Calculated properties

Y6C2PSe3 (#12) by r2SCAN => interband ε_2 at 3 eV 5.2, interband ε_2 at 5 eV 8.0
PdRh4Fe5 (#123) by r2SCAN => interband ε_2 at 0.5 eV 37, interband ε_2 at 0.75 eV 28, interband ε_2 at 1 eV 24, interband ε_2 at 1.25 eV 19, interband ε_2 at 1.5 eV 18, interband ε_2 at 2 eV 27